First-principles data

- low-density amorphous InGaZnO4 (4.75 g/cm³), O atom (bonded to 2 In and 1 Ga; 3.24 Å from the defect) at interstitial H (charge -1; as a hydroxyl; nearest metals Zn at 2.3 Å, Ga at 2.3 Å, In at 2.6 Å, In at 2.8 Å and In at 2.8 Å): r2SCAN meta-GGA (remark: such values missed their lab check; a learned potential made the glass; it may ionize in a larger cell; metals trap two of the electrons, and in HSE06 such forms are almost never as stable as charge +1; includes a lasting rearrangement of the glass) C_Q (e²qQ/h) of ¹⁷O 4.81 MHz, EFG asymmetry parameter η 0.63